Calculated properties

NaInO2 (I-42d)
functional: RPA@r²SCAN
ΔHf: -1.8 eV atom⁻¹

BaCaMg (P4/nmm)
functional: DFT (PBEsol)
ΔHf: 0.0 eV atom⁻¹

AlAu2Ti (P63/mmc)
functional: hybrid DFT (HSE06)
ΔHf: -0.4 eV atom⁻¹

Au4CaPd2 (I4/mmm)
functional: r²SCAN-L
remark: doubtful: it includes the strain energy of another functional's geometry
ΔHf: -0.4 eV atom⁻¹

AgIr2Sn2 (P-3m1)
functional: hybrid DFT (HSE06)
ΔHf: -0.1 eV atom⁻¹

NiPd2Zn (Fm-3m)
functional: optB88-vdW
ΔHf: -0.3 eV atom⁻¹

Al2BInSb4 (P3m1)
functional: TM
ΔHf: 0.2 eV atom⁻¹

O4SSb4Se (Pm)
functional: r²SCAN+D3(BJ)
ΔHf: -0.9 eV atom⁻¹